Simulation summary

| compound | space group | system | functional | remark | result |
|---|---|---|---|---|---|
| product complex of the gas-phase abstraction Rh(MeCp)(chd) + F → Rh(cyclo[CH2CHCHCHCHCH])(MeCp) + HF | - | doublet; chd: 1,3-cyclohexadiene | PBE0-D3(BJ)//ωB97X-D3(BJ) | not checked against measurements | enthalpy relative to the separated reactants at 298 K -244.7 kJ mol⁻¹ |
| V_N–H complex near the Al2O3/GaN(0001) interface | - | in the GaN, 4.1 Å away from interface 1 with Al2O3, gallium face (0001) | HSE06 | one site in one model; this method missed its lab check | isotropic 69Ga hyperfine parameter at the most spin-polarized atom in charge state +1 706.8 MHz |
| luzonite-type Ga3AlAs4 | - | Fe_Ga, ordered alloy | DD-RSH-CAM | this method missed its lab check | most positive stable charge state 0.00 e; lower end of the stable charge-state range -1 e |
| WBr5 + HN(CH3)2 → W(N(CH3)2)Br4 + HBr (protonolysis, gas phase) | - | - | ωB97X-D3(BJ) | - | length of the first reactant's tungsten–bromine bond undergoing reaction 2.39 Å; W–Br Mayer bond order in the first reactant (reacting bond) 1.20; q(W) (Hirshfeld, reactant 1) 0.39 e; length of the reacting H–N bond in the second reactant 1.01 Å; Mayer bond index for the H-N bond that reacts in the second reactant 0.98 |
| Cl diffusion along the coincidence interface of Cu(111) with Al-terminated α-Al2O3(0001) | - | 13:4 heterointerface supercell, azimuthal angle 13.9°, misfit strain of -4.2% and -4.2% accommodated in Al2O3 | RPBE | the same calculation in r2SCAN missed its lab check; an idealized interface; metastable, as the host can rebuild around the defect; the cell's two interfaces act on each other across the thin layer | ΔE of the Cl interstitial or interstitialcy vs. the most stable Cl configuration there 0.84 eV |
| the aqueous cleavage of the Si-H bond of Si(SiH3)3-H (a cluster model of silicon) by HF2⁻ | - | 6 further explicit waters, etchant at 1 mol/L, associative path | B3LYP-D4/C-PCM | this method missed its lab check | ΔG at 25 °C from the lower to the upper of the two points defining the ωB97M-V barrier 114.7 kJ mol⁻¹ |
| bare Re(0001) facet | - | reaction NH3 → NH2* + H* (dissociative adsorption), 1.05 nm² surface cell | r2SCAN+rVV10 | not checked against measurements | E_ads before reaction (negative = bound) -1.23 eV; reaction energy from separated reactants to product -1.67 eV; reaction energy relative to the separated reactants, product at the best site found -1.72 eV |
| clean α-Al2O3(1-102) surface | - | ordered monolayer of the phosphonic acid C6H7O3P (R-PO(OH)2 → RPO3H* + H*, R = phenyl, H* on a surface anion), surface density 2.74 molecules per nm², 2 in each cell | rev-vdW-DF2 | protons moved, so the layer isn't quite the equation's product | average number of bonds formed with the substrate 2 per molecule; mean molecule–substrate oxygen–aluminum bond distance 1.84 Å |
| amorphous In-Zn oxide (In:Zn = 1:1) | - | O atom (of a hydroxyl; neighbours Zn at 2.03 Å (which has 4 O), In at 2.22 Å (6 O), In at 2.41 Å (5 O); H at 0.980 Å; 0.98 Å from the defect) at interstitial H (charge +1; as a hydroxyl; nearest metals In at 2.4 Å, Zn at 2.4 Å, In at 2.7 Å, Zn at 2.7 Å and In at 2.7 Å), 1 eV broadening, energy scale calibrated to ZnO's measured peak | LAK with a full core hole on r2SCAN geometries | not checked against measurements; a learned potential made the glass | oxygen K-edge photoabsorption cross section at peak 1 of 2 1.21 Mb; oxygen K-edge photoabsorption cross section at peak 2 of 2 0.86 Mb |
| individual Ca atom on a free-standing 1H-MoSe2 membrane with a single-atom Mo vacancy | - | adsorbed state, 80-atom supercell of the sheet | HSE06+rVV10 on r2SCAN+rVV10 geometries | - | highest occupied molecular orbital (HOMO) energy with respect to the vacuum on the atom's side of the sheet -4.77 eV; E_LUMO vs. vacuum level on the side with the atom -3.98 eV |
| Sc(OH)2(H2O)–OSc(OH)2(H2O) + H2O (aqueous Sc–O cleavage, Sc2O3 cluster model) | - | neat H₂O, hydrolytic route, 3 added explicit H₂O | LC-ωPBE-D3(BJ)/SMD//B3LYP-D4 | this method missed its lab check; the metal has fewer neighbors than in many solids, so may react far more easily than its film; the metal may hold too few waters; ωB97M-V's barriers on metals are below measured ones; forms with a further bridge, which can be much lower, were left out | largest free energy barrier at 25 °C measured from the reactants or any preceding minimum 33.8 kJ mol⁻¹; log10 k (Eyring, per bond, k in s⁻¹, 25 °C, pure water) 6.9 |
| bare α-quartz SiO2(0001), closed by siloxane bridges | - | band of the antisymmetric deformation of CH3 bonded to N (4 modes per cell) at the reacting site after the step SiMe3(NMe2) → SiMe3* + NMe2*, cell area 1.4 nm² | rev-vdW-DF2 | such values missed their lab check in r2SCAN+rVV10; the product may have lower forms | ω_harm (intensity-weighted mean) 1450 cm⁻¹ |
| zinc-blende BN | - | Si_B–Si_B, charge +1, spin 1/2, about C2v symmetry, nucleus: N with 3 B at 1.57 Å and 1 Si at 1.73 Å, 1.73 Å from the atom with the most spin, mean of 2 alike | r2SCAN on HSE06 geometries | - | C_Q(¹⁴N) -0.74 MHz; spin density integrated over the atom's Voronoi cell 0.007 electrons |
| Rh(111) with no preadsorbed species | - | band of the rock of CH3 bonded to two Rh (the lower in wavenumber of 2 such; one mode per cell) at the reacting site after the step AlMe3 → AlMe2* + Me*, cell area 1.0 nm² | PBEsol | not checked against measurements; the product may have lower forms | IR band intensity per simulation cell (electric field along the surface normal) 0.1 km/mol |
| GaAl3P4 | #215 | Cr_Ga, alloy with ordered site occupancies, growth conditions best suited to forming the defect, μ_Cr − μ_Cr(elemental) = -1.01 eV, μ_Ga − μ_Ga(elemental) = -0.91 eV | r2SCAN with HSE06 band edges | not checked against measurements | defect formation energy ΔH_D,q (q = +1, E_F = E_V) 0.93 eV; defect formation energy ΔH_D,q (q = 0, E_F = E_V) 1.64 eV; defect formation energy ΔH_D,q (q = -1, E_F = E_V) 3.16 eV; defect formation energy ΔH_D,q (q = -2, E_F = E_V) 5.38 eV; formation energy with the Fermi level at midgap 1.64 eV |
| Ru(0001) with no preadsorbed species | - | band of the C-H stretch of CH3 bonded to C (the higher in wavenumber of 2 such; 2 modes per cell) at the reacting site after the step SiH3(NiPr2) → SiH3* + NiPr2*, cell area 1.0 nm² | rev-vdW-DF2 | such values missed their lab check in r2SCAN+rVV10; the product may have lower forms | ω_harm (intensity-weighted mean) 2963 cm⁻¹ |
| wurtzite GaN | P63mc | Sn on Ga's site next to interstitial H, charge +1, spin 1/2, about Cs symmetry, nucleus: H with 1 N at 1.03 Å, part of the defect, 3.57 Å from the atom with the most spin | DD-PBE0 on HSE06 geometries | this charge is never the stable one | isotropic ¹H HFCC a_iso 135 MHz; T(¹H) (A∥ = A_iso + 2T) 3.10 MHz; spin density integrated over the atom's Voronoi cell 0.053 electrons |
| hydroxylated w-ZnO(10-10) (3.0 terminal OH, 3.0 bridging OH and 3.0 H2O per nm²) | - | reaction O-H* + Hf(NMe2)4 → O-Hf(NMe2)3* + HNMe2 (first ligand exchange), 1.34 nm² surface cell | rev-vdW-DF2//r2SCAN+rVV10 | r2SCAN+rVV10 missed its lab check on barriers; a barrierless path may exist; includes a rearrangement after desorption | overall barrier height, largest energy difference between any state and a later, higher one, counting desorption 0.00 eV |
| m-ZrO2(-111) fluorinated to 18.0 F per nm² | - | ligand transfer F* + BCl3 → Cl* + BFCl2, which hands Cl to a top Zr atom (originally bonded to 5 F and 3 O; already with 1 Cl in place of as many F), 1.33 nm² surface cell | rev-vdW-DF2//r2SCAN+rVV10 | r2SCAN+rVV10 missed its lab check on barriers; a lower path may exist; a surface atom is also pulled from its site; the starting surface has a lower form; the surface is metastable, as it has a lower form | forward activation barrier starting from the adsorbed reactant 0.79 eV; transition-state energy vs. reactants at infinite separation 0.45 eV; activation energy of the reverse reaction, measured from the adsorbed products 0.62 eV; maximum energy climb along the path through desorption, from any state to a later one 0.79 eV |
| polar orthorhombic HfO2 | #29 | Ti_Hf–N_O, net charge +3, oxygen site of coordination number 3, defect symmetry C1 | RPBE at r2SCAN's lattice | the structure may be metastable in r2SCAN | mean N–O distance (defect N to 2 O neighbours) 1.456 Å |
| amorphous In-Zn-O with In:Zn = 5:1 | - | O atom (bonded to 4 In; 3.75 Å from the defect) at interstitial H (charge +1; as a hydroxyl; nearest metals In at 2.4 Å, In at 2.6 Å, Zn at 2.8 Å, In at 2.8 Å and In at 2.8 Å) | r2SCAN | not checked against measurements; a learned potential made the glass; without the cell's charged background, about 0.2 eV higher per unit of positive charge; with the core hole its sign may differ | initial-state contribution to the O 1s binding energy shift from the average over O atoms in the defect-free film 0.23 eV; defect-induced initial-state shift in the O 1s binding energy of the same atom 0.25 eV |
| NH2/NH-terminated a-Si3N4 (4.3 NH2 nm⁻², 4.3 NH nm⁻²) | - | etch step (*N)2(*NH)SiF + HCl(g) → (*N)2SiClF···*NH2 (HCl adding across the Si-N back bond (to *NH)), the Si of the starting SiFN₃ unit, with bonds of 1.61 Å to F and 1.70, 1.78, 1.82 Å to N, 1.16 nm² cell | rev-vdW-DF2//r2SCAN+rVV10 | r2SCAN+rVV10 missed its lab check on barriers; a barrierless path may exist; a higher saddle may lie on the way; its edge-sharing tetrahedra may be unusually reactive; one patch of a glass that a learned potential made; one site of one small amorphous model; other bonds change too; the surface is metastable, as it has a lower form | relative TS energy (separated reactants = 0) 0.21 eV; reverse activation barrier 2.40 eV |
| diffusion of the pair of substitutional C and a vacancy on Si sites along the (101) twin boundary in MnP-type NiSi | - | - | RPBE | not checked against measurements | ΔE_seg (reference: same defect in bulk NiSi, negative = segregation favored) -0.22 eV |
| bond scission of adsorbed CH3CH(CH3)OH that gives CH3CH(CH3)O* and H* on cobalt (0001) | - | - | RPBE//rev-vdW-DF2 | not checked against measurements | energy of reaction with all species adsorbed separately -0.53 eV |